First-principles data

With r2SCAN+rVV10, we obtain for the gallium phosphide Ga<sub>3</sub>P<sub>4</sub> (Pmn2<sub>1</sub>) a formation energy from the elements of -0.39 eV/atom.